{"compound": "MnP-type platinum silicide", "method": "PBE", "DOS near EF (about ±0.4 eV) [states/eV per atom]": 0.251}
{"compound": "cubic cadmium selenide(110) surface", "space_group": "#216", "system": "8.6 Å thin film", "method": "PBE0@PBE", "calculated minimum direct band gap [eV]": 2.897, "measured": "bulk CdSe (zincblende, F-43m): band gap 1.7 eV (300 K)"}
{"compound": "MgCaO4(001) surface", "space_group": "#14", "system": "10.3 Å thin film", "method": "PBE", "EA [eV]": 1.24}
{"compound": "GaInSSe", "space_group": "#156", "system": "neutral Se on the S site (next to 3 In), periodic cell with 32 atoms", "method": "PBE+D3(BJ)", "calculated largest eigenvalue gap in the neighborhood of the Fermi level [eV]": 0.515, "calculated energy gap between occupied and unoccupied states [eV]": 0.515}